{"formula": "monoclinic HfO2", "sg": "P21/c", "case": "Al on Hf's site next to Sr on Hf's site, charge -3", "xc": "r2SCAN meta-GGA", "net atomic charge from Bader analysis for one O atom 1.0 Å from the center of the defect [e]": -1.44, "net atomic charge from Bader analysis for one O atom 2.1 Å from the center of the defect [e]": -1.39, "net atomic charge from Bader analysis for one O atom 2.3 Å from the center of the defect [e]": -1.41, "net atomic charge from Bader analysis for one O atom 2.6 Å from the center of the defect [e]": -1.35, "net atomic charge from Bader analysis for one Hf atom 2.9 Å from the center of the defect [e]": 2.61, "net atomic charge from Bader analysis for one Hf atom 3.0 Å from the center of the defect [e]": 2.63}
{"formula": "(-111)-oriented monoclinic ZrO2 after surface hydroxylation (4.5 × 10¹⁴ OH/cm² in bridging sites)", "case": "O atom (bonded to H and C; donating an H bond to O) of intact adsorbed EtCOOH, surface coverage 0.75 nm⁻²", "xc": "r²SCAN on r²SCAN+rVV10 geometries", "remark": "at best metastable, as a reacted form is lower; a bond of the surface opens", "O Bader charge (ground state) [e]": -1.25, "Bader charge of O with the core hole (hole charge included) [e]": -0.71, "adsorbate's uptake of Bader electrons in response to core ionisation (overstates the charge transfer)": 0.17}
{"formula": "HfZrO4", "sg": "Pc", "case": "Sc on Hf's site next to a vacancy of O, polar orthorhombic phase, Hf and Zr in alternate (001) planes, charge -1, on the O site with 2 Hf at 2.13 to 2.25 Å and 2 Zr at 2.13 to 2.26 Å, atom: O with 1 Hf at 2.01 Å, 1 Zr at 2.12 Å and 1 Sc at 2.14 Å, 2.1 Å from the defect", "xc": "r2SCAN meta-GGA", "remark": "the vacancy's electrons may be shared out unevenly", "net Bader charge on O in the ground state [e]": -1.32, "Δq_Bader(O) relative to the pristine bulk [e]": 0.00}